First-principles data

A neutral vacancy on the Ni sublattice (next to 5 Co, 3 Ge, 3 Ni and 2 Si) in monoclinic Ni2Co2SiGe (space group Pm) (24-atom cell) was studied in DFT-PBE, where its density of states within about 0.4 eV of the Fermi level equals 0.765 states/eV per atom, its spin polarisation near the Fermi level equals -20.51 %, its net spin moment of the cell equals 3.432 μB and its largest spin moment on one atom equals 0.571 μB.